First-principles data

Calculations on half-Heusler TaRuSb(110)/rhombohedral BiAlO3(11-20) with r²SCAN+rVV10 with HSE06 band edges yield a conduction band lineup (TaRuSb measured from BiAlO3) of -0.08 eV.
With r²SCAN+rVV10 with HSE06 band edges, we obtain for rhombohedral ZnGeO3(0001)/cubic PbSe(111) (remark: this method missed its lab check) a conduction band lineup (ZnGeO3 measured from PbSe) of 0.77 eV.
With r²SCAN+rVV10 with HSE06 band edges, we obtain for rhombohedral Bi2GeTe4(0001)/tetragonal BaO2(001) (remark: this method missed its lab check) a conduction band lineup (Bi2GeTe4 measured from BaO2) of -3.12 eV.
With r²SCAN+rVV10 with HSE06 band edges, we obtain for orthorhombic Sb2S3(100)/orthorhombic Bi2S3(100) (remark: this method missed its lab check) a conduction band lineup (Sb2S3 measured from Bi2S3) of 0.64 eV.
With r²SCAN+rVV10 with HSE06 band edges, we obtain for orthorhombic BiInO3(110)/cubic MgS(100) a conduction band lineup (BiInO3 measured from MgS) of -1.16 eV.
With r²SCAN+rVV10 with HSE06 band edges, we obtain for tetragonal Bi2O2Te(101)/cubic CdF2(111) a conduction band lineup (Bi2O2Te measured from CdF2) of -0.37 eV.
With r²SCAN+rVV10 with HSE06 band edges, we obtain for Fm-3m PbSe(100) on P-3m1 SnS2(0001) (remark: this method missed its lab check) a conduction band lineup (PbSe measured from SnS2) of 0.11 eV.
With r²SCAN+rVV10 with HSE06 band edges, we obtain for α-NaFeO2-type KBiS2(10-14)/cubic Ge(110) (remark: this method missed its lab check) a conduction band lineup (KBiS2 measured from Ge) of -0.35 eV.
With r²SCAN+rVV10 with HSE06 band edges, we obtain for rhombohedral SbI3(0001)/rhombohedral GeSb2Te4(0001) (remark: this method missed its lab check) a conduction band lineup (SbI3 measured from GeSb2Te4) of 0.36 eV.
With r²SCAN+rVV10 with HSE06 band edges, we obtain for R-3c AlF3(10-14) on Fm-3m PbS(110) (remark: this method missed its lab check) a conduction band lineup (AlF3 measured from PbS) of 3.55 eV.
Calculations on tetragonal Dy2O2Te(103)/tetragonal Bi2O2Te(103) with r²SCAN+rVV10 with HSE06 band edges (remark: 4f levels left out) yield a conduction band lineup (Dy2O2Te measured from Bi2O2Te) of 1.38 eV.
Calculations on P-3m1 CaMg2N2(0001) on Fm-3m PbSe(100) with r²SCAN+rVV10 with HSE06 band edges (remark: this method missed its lab check) yield a conduction band lineup (CaMg2N2 measured from PbSe) of 2.64 eV.
With r²SCAN+rVV10 with HSE06 band edges, we obtain for cubic Si(100)/cubic PbSe(100) (remark: this method missed its lab check) a conduction band lineup (Si measured from PbSe) of 0.65 eV.
Calculations on sillenite-type Bi12SiO20(110)/trigonal Ag2BaS2(10-11) with r²SCAN+rVV10 with HSE06 band edges (remark: this method missed its lab check) yield a conduction band lineup (Bi12SiO20 measured from Ag2BaS2) of 0.09 eV.
With r²SCAN+rVV10 with HSE06 band edges, we obtain for bixbyite Tm2O3(110)/cubic PbSe(110) (remark: 4f levels left out; this method missed its lab check) a conduction band lineup (Tm2O3 measured from PbSe) of 2.99 eV.
With r²SCAN+rVV10 with HSE06 band edges, we obtain for orthorhombic Bi2GeO5(100)/tetragonal Cu2CdSnS4(001) (remark: this method missed its lab check) a conduction band lineup (Bi2GeO5 measured from Cu2CdSnS4) of -0.49 eV.